Computed values

At the r2SCAN+rVV10 level, Gd5Sb3 (P6_3/mcm) shows an electrons per atom (filled shells, Gd 5d) of 2.2, a band centre from the Fermi level (filled shells, Gd 5d) of -2.28 eV, an electrons per atom (filled shells, Gd 4f) of 7.0, a band centre from the Fermi level (filled shells, Gd 4f) of -5.96 eV, an electrons per atom (filled shells, Sb 5s) of 1.5 and a band centre from the Fermi level (filled shells, Sb 5s) of -10.00 eV.